When magnesium scandium oxide (Mg<sub>2</sub>Sc<sub>6</sub>O) [Fm-3m] ((110) in-plane biaxial strain of -3%) is calculated with PET-OMat-S (machine-learned potential), the energy relative to the unstrained cell is 15.59 meV/atom and the mean in-plane stress, positive in tension is -4.018 GPa.
We ran rev-vdW-DF2 on ordered Hf<sub>0.25</sub>Zr<sub>0.75</sub>S<sub>2</sub> [C2/m] (shear strain of +1.8% between the [010] and [100] directions) and found that its energy relative to the unstrained cell is 0.356 meV/atom and its shear stress is 0.285 GPa.
We ran MACE-MPA-0 (machine-learned potential) on In<sub>4</sub>NPSb<sub>2</sub> [R3m] ((0001) in-plane biaxial strain of +1.5%) and found that its energy relative to the unstrained cell is 3.189 meV/atom and its mean in-plane stress, positive in tension is 1.213 GPa.
We ran PET-MAD-S 1.6 (machine-learned potential) on Pd2Pt6Si [Immm] (-0.5% uniaxial strain along [010]) and found that its energy relative to the unstrained cell is 0.142 meV/atom and its uniaxial stress, positive in tension is -0.632 GPa.
We ran r²SCAN+rVV10 on ordered RuGe<sub>0.5</sub>Si<sub>0.5</sub> [P2<sub>1</sub>] (+2.4% (010) biaxial strain, out-of-plane dimension fixed) and found that its energy relative to the unstrained cell is 20.68 meV/atom and its mean in-plane stress, positive in tension is 9.485 GPa.
When scandium copper oxide (Sc<sub>3</sub>CuO) [Cmcm] (+2% [100] uniaxial strain, lateral dimensions fixed) is calculated with PET-OMat-S (machine-learned potential), the energy relative to the unstrained cell is 3.006 meV/atom and the uniaxial stress, positive in tension is 2.861 GPa.
When diiron boride (Fe<sub>2</sub>B) [I4/mcm] ((001) in-plane biaxial strain of +1.2%) is calculated with SevenNet-0 (machine-learned potential), the energy relative to the unstrained cell is 3.308 meV/atom and the mean in-plane stress, positive in tension is 4.783 GPa.
We ran SevenNet-0 (machine-learned potential) on ordered Si<sub>0.5</sub>Ge<sub>0.3</sub>Sn<sub>0.2</sub> [Cm] (+1.5% [001] uniaxial strain, lateral dimensions fixed) and found that its energy relative to the unstrained cell is 1.425 meV/atom and its uniaxial stress, positive in tension is 1.302 GPa.
We ran r2SCAN on ordered Si<sub>0.5</sub>Sn<sub>0.5</sub> [P4<sub>1</sub>22] (shear strain of +5.4% between the [100] and [001] directions) and found that its energy relative to the unstrained cell is 11.46 meV/atom and its shear stress is 2.462 GPa.
When ordered In<sub>0.6</sub>Al<sub>0.4</sub>Sb<sub>0.4</sub>As<sub>0.6</sub> [Imm2] ((010) in-plane biaxial strain of +3%) is calculated with r2SCAN, the energy relative to the unstrained cell is 17.78 meV/atom and the mean in-plane stress, positive in tension is 3.233 GPa.
We ran N12 on ordered Ga<sub>0.75</sub>Al<sub>0.25</sub>As<sub>0.75</sub>Sb<sub>0.25</sub> [R3m] ((0001) in-plane biaxial strain of -1.2%) and found that its energy relative to the unstrained cell is 4.083 meV/atom and its mean in-plane stress, positive in tension is -1.893 GPa.
When AlGaNb2O8 [Cm] (+1% uniaxial strain along [001], other dimensions held) is calculated with PBEsol, the energy relative to the unstrained cell is 1.005 meV/atom and the uniaxial stress, positive in tension is 3.030 GPa.
When VPdAu intermetallic [Pmmm] ([001] axis strained uniaxially by +1%) is calculated with PET-OMat-S (machine-learned potential), the energy relative to the unstrained cell is 0.804 meV/atom and the uniaxial stress, positive in tension is 1.643 GPa.
We ran r2SCAN on LuZnPO [R-3m] (+2.4% [0001] uniaxial strain, lateral dimensions fixed) and found that its energy relative to the unstrained cell is 5.212 meV/atom and its uniaxial stress, positive in tension is 4.509 GPa.
We ran HSE06 on Ba2HfZrF12 [C222] (+1.5% biaxial strain in the (100) plane, other dimensions held) (remark: doubtful: two programs disagree under PBEsol) and found that its energy relative to the unstrained cell is 3.090 meV/atom.
When AuNi<sub>2</sub>InSn<sub>4</sub> intermetallic [P-3m1] ((11-20) in-plane biaxial strain of -1%) is calculated with PET-MAD-S 1.6 (machine-learned potential), the energy relative to the unstrained cell is 1.879 meV/atom and the mean in-plane stress, positive in tension is -1.509 GPa.